DFT results

Mg substituting for Ni at the Σ5 (310)[001] symmetric tilt grain boundary in CsCl-type NiAl, one solute atom per 0.78 nm² | RPBE (remark: not checked against measurements) | Rice-Wang change in cleavage work per impurity atom (negative when embrittling), impurity left in place on cleavage -1.25 eV
interstitial carbon at the (114)/[1-10] symmetric tilt boundary in WSi2 (C11b structure), one solute atom per 0.82 nm² | r2SCAN meta-GGA (remark: not checked against measurements) | effect of solute on work of separation, per solute atom, Rice-Wang (positive = cohesion-enhancing, negative = embrittling), ground-state solute site on either fracture surface -1.53 eV | work of separation with solute minus that without, per area (solute at the most stable site of either fracture surface) -0.30 J m⁻² | fracture-surface segregation energy, lowest over the sites of both surfaces, relative to interstitial solute in bulk WSi2 (negative = attractive) -4.56 eV
θ-CuAl2 with Si substituted on Cu sites at the (101)[010] symmetric tilt grain boundary, one solute atom per 0.92 nm² | r2SCAN meta-GGA (remark: not checked against measurements; a lower structure of the clean boundary exists) | effect of solute on work of separation, per solute atom, Rice-Wang (positive = cohesion-enhancing, negative = embrittling), ground-state solute site on either fracture surface -0.69 eV | work of separation with solute minus that without, per area (solute at the most stable site of either fracture surface) -0.12 J m⁻² | ΔE_seg,surf vs substitutional site in bulk CuAl2, most stable site on either fracture surface, negative if bound -0.61 eV
W_Al at the Σ3 (112)[1-10] STGB in CsCl-type RuAl, one solute atom per 0.87 nm² | r2SCAN meta-GGA (remark: not checked against measurements; the host has moments that may be an artifact) | Rice-Wang change in cleavage work per impurity atom (negative when embrittling), impurity left in place on cleavage 1.27 eV | change in work of separation per unit area (solute left in its as-cleaved position) 0.23 J m⁻² | surface segregation energy from a substitutional site in bulk RuAl, solute left at its as-cleaved site (negative if bound) 1.01 eV
S substituting for Al at the coincidence interface of RuAl(110) with Si-terminated 3C-SiC(111), one solute atom per 1.64 nm², matched at 13:20 surface cells, rotated by 16.1°, SiC strained by 0.8% and -1.3% | RPBE (remark: the same calculation in r2SCAN missed its lab check; an idealized interface, with no sites tried inside the SiC; includes a transfer of charge that parted faces wouldn't have) | change in ideal work of separation per segregant atom, Rice-Wang thermodynamic model, segregant on the SiC fracture surface (negative if embrittling) 0.08 eV
N at the bcc Mo Σ11 (332)[1-10] symmetric tilt boundary, one solute atom per 0.93 nm² | r2SCAN meta-GGA (remark: only its sign was checked against measurements) | effect of solute on work of separation, per solute atom, Rice-Wang (positive = cohesion-enhancing, negative = embrittling), ground-state solute site on either fracture surface -0.14 eV | work of separation with solute minus that without, per area (solute at the most stable site of either fracture surface) -0.02 J m⁻²
Si substituting for Al at the Σ5 (210)[001] symmetric tilt grain boundary in L12 Al3Sc, one solute atom per 1.12 nm² | RPBE (remark: not checked against measurements) | Rice-Wang change in cleavage work per impurity atom (negative when embrittling), impurity left in place on cleavage -0.02 eV
Ti at the coincidence interface of Cu(111) with Ru(0001), one solute atom per 0.72 nm², matched at 13:12 surface cells, rotated by 16.1°, Ru strained by -2.7% and -2.7% | r2SCAN meta-GGA (remark: this method missed its lab check; an idealized interface, with no sites tried inside the Ru; the conductor would break within itself first) | Rice-Wang embrittlement energy per solute atom, signed negative for embrittlers and positive for cohesion enhancers, solute ending up on the Cu fracture surface 0.84 eV | work of separation with solute minus that without, per area (solute on the Cu side of the fracture) 0.19 J m⁻²
N at the coherent interface of Cu(111) with two sheets of h-BN, one solute atom per 0.66 nm², matched at 1:1 surface cells, rotated by 0°, BN strained by 0.7% and 0.7% | r2SCAN+rVV10 (remark: the same calculation in r2SCAN missed its lab check; an idealized interface, with no sites tried inside the BN) | Rice-Wang embrittlement energy per solute atom, signed negative for embrittlers and positive for cohesion enhancers, solute ending up on the Cu fracture surface 0.12 eV | work of separation with solute minus that without, per area (solute on the Cu side of the fracture) 0.03 J m⁻²
H at the coherent interface of Ir(111) with Ru(0001), one solute atom per 0.77 nm², matched at 1:1 surface cells, rotated by 0°, Ru strained by 0.5% and 0.5% | RPBE (remark: the same calculation in r2SCAN missed its lab check; an idealized interface, with no sites tried inside the Ru; the conductor would break within itself first) | Rice-Wang embrittlement energy per solute atom, signed negative for embrittlers and positive for cohesion enhancers, solute ending up on the Ru fracture surface -1.26 eV
H at the coincidence interface of Rh(111) with Ta-terminated WC-type TaN(0001), one solute atom per 1.00 nm², matched at 16:13 surface cells, rotated by 13.9°, TaN strained by 1.5% and 1.5% | GGA-PBEsol (remark: the same calculation in r2SCAN missed its lab check; an idealized interface, with no sites tried inside the TaN; the conductor would break within itself first) | Rice-Wang embrittlement energy per solute atom, signed negative for embrittlers and positive for cohesion enhancers, solute ending up on the Rh fracture surface -0.48 eV
H segregated at the Σ5 (210)[001] symmetric tilt grain boundary in bcc W, one solute atom per 0.90 nm² | GGA-PBEsol (remark: only its sign in r2SCAN was checked against measurements) | Rice-Wang change in cleavage work per impurity atom (negative when embrittling), impurity left in place on cleavage -0.60 eV
Cu (fcc) sigma-3 (112)[1-10] symmetric tilt grain boundary containing Ti, one solute atom per 0.63 nm² | GGA-PBEsol (remark: only its sign in r2SCAN was checked against measurements) | Rice-Wang change in cleavage work per impurity atom (negative when embrittling), impurity left in place on cleavage 0.33 eV
Sb on the Si site at the (101) twin boundary in C54 TiSi2, one solute atom per 0.80 nm², with a the shortest axis and c the longest | RPBE (remark: not checked against measurements) | effect of solute on work of separation, per solute atom, Rice-Wang (positive = cohesion-enhancing, negative = embrittling), ground-state solute site on either fracture surface -1.97 eV
interstitial O at the coincidence interface of B20 CoSi(001) with Ru(0001), one solute atom per 0.96 nm², matched at 5:15 surface cells, rotated by 11.6°, Ru strained by 2.5% and -1.4% | GGA-PBEsol (remark: the same calculation in r2SCAN missed its lab check; an idealized interface, with no sites tried inside the Ru; the interface was relaxed in a higher electronic state; the conductor would break within itself first) | change in ideal work of separation per segregant atom, Rice-Wang thermodynamic model, segregant on the CoSi fracture surface (negative if embrittling) -2.17 eV
Al-doped Ir Σ5 (310)[001] symmetric tilt grain boundary (fcc), one solute atom per 0.94 nm² | RPBE (remark: only its sign in r2SCAN was checked against measurements) | Rice-Wang change in cleavage work per impurity atom (negative when embrittling), impurity left in place on cleavage 0.16 eV
(21-31) twin boundary in hcp Ru with Mo solute, one solute atom per 0.93 nm² | RPBE (remark: only its sign in r2SCAN was checked against measurements) | effect of solute on work of separation, per solute atom, Rice-Wang (positive = cohesion-enhancing, negative = embrittling), ground-state solute site on either fracture surface -0.06 eV
As substituting for Si at the Σ9 (221)[1-10] symmetric tilt grain boundary in fluorite CoSi2, one solute atom per 1.27 nm² | RPBE (remark: not checked against measurements) | effect of solute on work of separation, per solute atom, Rice-Wang (positive = cohesion-enhancing, negative = embrittling), ground-state solute site on either fracture surface -1.08 eV
Cu substitution for Si at the (110) TB in MnP-type NiSi, one solute atom per 0.68 nm² | r2SCAN meta-GGA (remark: not checked against measurements; the fracture surfaces are metastable) | effect of solute on work of separation, per solute atom, Rice-Wang (positive = cohesion-enhancing, negative = embrittling), ground-state solute site on either fracture surface 0.41 eV | work of separation with solute minus that without, per area (solute at the most stable site of either fracture surface) 0.10 J m⁻² | ΔE_seg,surf vs substitutional site in bulk NiSi, most stable site on either fracture surface, negative if bound -0.26 eV
Ti-segregated Mo(110)/TiN(001) coincidence interface, one solute atom per 0.84 nm², matched at 12:10 surface cells, rotated by 26.2°, TiN strained by -1.9% and -4.1% | r2SCAN meta-GGA (remark: this method missed its lab check; an idealized interface, with no sites tried inside the TiN; the fracture surfaces are metastable) | Rice-Wang embrittlement energy per solute atom, signed negative for embrittlers and positive for cohesion enhancers, solute ending up on the Mo fracture surface -0.12 eV | work of separation with solute minus that without, per area (solute on the Mo side of the fracture) -0.02 J m⁻²
boron interstitial at the Σ5 (310)[001] symmetric tilt GB in RhAl (CsCl structure type), one solute atom per 0.84 nm² | r2SCAN meta-GGA (remark: not checked against measurements) | effect of solute on work of separation, per solute atom, Rice-Wang (positive = cohesion-enhancing, negative = embrittling), ground-state solute site on either fracture surface -0.20 eV | work of separation with solute minus that without, per area (solute at the most stable site of either fracture surface) -0.04 J m⁻² | fracture-surface segregation energy, lowest over the sites of both surfaces, relative to interstitial solute in bulk RhAl (negative = attractive) -4.88 eV
C substituting for Si at the coincidence interface of C54 TiSi2(001) with Si-terminated 3C-SiC(111), one solute atom per 0.59 nm², matched at 3:7 surface cells, rotated by 10.7°, SiC strained by 1.6% and 1%, with a the shortest axis and c the longest | RPBE (remark: the same calculation in r2SCAN missed its lab check; an idealized interface, with no sites tried inside the SiC) | change in ideal work of separation per segregant atom, Rice-Wang thermodynamic model, segregant on the TiSi2 fracture surface (negative if embrittling) -0.44 eV
P at the coincidence interface of Rh(111) with O-terminated α-quartz SiO2(0001), one solute atom per 0.81 nm², matched at 13:4 surface cells, rotated by 13.9°, SiO2 strained by -1.5% and -1.5% | GGA-PBEsol (remark: the same calculation in r2SCAN missed its lab check; an idealized interface, with no sites tried inside the SiO2; a lower, rearranged form isn't counted; the fracture surfaces are metastable; the bare oxygen-rich face may have a lower form) | Rice-Wang embrittlement energy per solute atom, signed negative for embrittlers and positive for cohesion enhancers, solute ending up on the Rh fracture surface -1.27 eV
Cl substituting for Co at the coincidence interface of Si-terminated CoSi2(111) with Ti(0001), one solute atom per 0.86 nm², matched at 7:12 surface cells, rotated by 10.9°, Ti strained by -2.2% and -2.2% | RPBE (remark: the same calculation in r2SCAN missed its lab check; an idealized interface, with no sites tried inside the Ti; the partner has distorted; the fracture surfaces are metastable; a lower, rearranged form isn't counted; the interface was relaxed in a higher electronic state; the conductor would break within itself first) | change in ideal work of separation per segregant atom, Rice-Wang thermodynamic model, segregant on the CoSi2 fracture surface (negative if embrittling) -3.15 eV